RuY<sub>2</sub>O<sub>5</sub> (I4/m, tetragonal) was studied in DFT (r2SCAN), where its enthalpy of formation equals -2.82 eV per atom. Ta<sub>2</sub>SrH<sub>6</sub> (Fd-3m, cubic) was studied in DFT (r2SCAN), where its enthalpy of formation equals -0.35 eV per atom. Co<sub>3</sub>ZrGe<sub>3</sub> (Cmcm, orthorhombic) was studied in DFT (r2SCAN), where its enthalpy of formation equals -0.27 eV per atom. Within r2SCAN+U+rVV10, Bi2NiO5 (P21/c) is found to have an enthalpy of formation of -1.17 eV per atom. NbTiMgTlNaTe<sub>5</sub> (Pm, monoclinic) was studied in DFT (r2SCAN), where its enthalpy of formation equals -0.73 eV per atom. CuTaLaSi (P4/nmm, tetragonal) was studied in DFT (r2SCAN), where its enthalpy of formation equals -0.45 eV per atom. diindium monoxide (P6<sub>2</sub>22, hexagonal) was studied in DFT (r2SCAN), where its enthalpy of formation equals -0.92 eV per atom. Within DFT (r2SCAN), Hf<sub>2</sub>AgBO<sub>6</sub> (P-1, triclinic) is found to have an enthalpy of formation of -2.90 eV per atom. Within DFT (r2SCAN), Na2Hg3Ge2 (R-3m) is found to have an enthalpy of formation of 0.01 eV per atom. VCr<sub>3</sub>Rb<sub>3</sub>CsCl<sub>12</sub> (R-3, rhombohedral) was studied in r2SCAN+rVV10, where its enthalpy of formation equals -1.89 eV per atom. Au<sub>2</sub>Ca<sub>2</sub>O<sub>3</sub> (Cmcm, orthorhombic) was studied in DFT (r2SCAN), where its enthalpy of formation equals -1.83 eV per atom. NbRhF<sub>8</sub> (P-1, triclinic) was studied in r2SCAN+rVV10, where its enthalpy of formation equals -2.71 eV per atom. Within r2SCAN+rVV10, SnSc<sub>2</sub>O<sub>5</sub> (P2<sub>1</sub>/c, monoclinic) is found to have an enthalpy of formation of -3.12 eV per atom. Within DFT (r2SCAN), Ni<sub>2</sub>Nb<sub>4</sub>C (Fd-3m, cubic) is found to have an enthalpy of formation of -0.40 eV per atom. Cu<sub>3</sub>Ti<sub>8</sub>Te (C2/m, monoclinic) was studied in optB86b-vdW, where its enthalpy of formation equals -0.16 eV per atom. monoclinic copper monoxide (C2/c, monoclinic) was studied in r2SCAN+U, where its enthalpy of formation equals -0.81 eV per atom. In experiments on it, the formation enthalpy is -156.1 kJ/mol, or -0.80874 eV/atom (from enthalpy of combustion of the metal). Within r2SCANh, diberyllium carbide (P6<sub>3</sub>mc, hexagonal) is found to have an enthalpy of formation of -0.27 eV per atom. As measured, Be2C (Fm-3m) has a formation enthalpy of -117.15 kJ/mol (298.15 K). AuVHf<sub>2</sub> (I4/mmm, tetragonal) was studied in DFT (r2SCAN), where its enthalpy of formation equals -0.21 eV per atom. Within r2SCAN+U, Sc<sub>2</sub>FeMnO<sub>6</sub> (Cm, monoclinic) is found to have an enthalpy of formation of -2.91 eV per atom. Within r2SCAN+rVV10, Bi<sub>4</sub>Al<sub>3</sub>Ta<sub>3</sub> (P2<sub>1</sub>/c, monoclinic) is found to have an enthalpy of formation of -0.10 eV per atom. Within DFT (r2SCAN), IrRu<sub>2</sub>O<sub>5</sub> (P4/m, tetragonal) is found to have an enthalpy of formation of -0.71 eV per atom. MnNaTe<sub>2</sub> (R-3m, rhombohedral) was studied in DFT (r2SCAN), where its enthalpy of formation equals -0.72 eV per atom. Sr3Nb2As4 (C2/c) was studied in DFT (r2SCAN), where its enthalpy of formation equals -0.95 eV per atom. HfTh<sub>3</sub>O<sub>8</sub> (Pm-3m, cubic) was studied in DFT (r2SCAN), where its enthalpy of formation equals -4.00 eV per atom. Within r2SCAN+rVV10, Ag3PtSbTe4 (P-3m1) is found to have an enthalpy of formation of -0.11 eV per atom. ZrAu<sub>4</sub>O<sub>4</sub> (P1, triclinic) was studied in DFT (r2SCAN), where its enthalpy of formation equals -1.24 eV per atom. Within r2SCAN+rVV10, Ta3SiBi2 (C2) is found to have an enthalpy of formation of -0.21 eV per atom. Within DFT (r2SCAN), Al<sub>3</sub>Co (C2/m, monoclinic) (nonmagnetic calculation) is found to have an enthalpy of formation of -0.36 eV per atom. Experimentally, Al3Co (phase not stated) has a formation enthalpy of -36.4 kcal/mol, or -0.395 eV/atom (298 K). Within DFT (r2SCAN), half-Heusler NiZrSi is found to have an enthalpy of formation of -0.88 eV per atom. TaMgLaCaO<sub>6</sub> (P2<sub>1</sub>, monoclinic) was studied in r2SCAN+U, where its enthalpy of formation equals -3.50 eV per atom. Within DFT-PBEsol, SnZn<sub>2</sub>Co (P4<sub>2</sub>/mnm, tetragonal) is found to have an enthalpy of formation of -0.02 eV per atom. RuCoS<sub>4</sub> (P2<sub>1</sub>/c, monoclinic) was studied in DFT (r2SCAN), where its enthalpy of formation equals -0.57 eV per atom.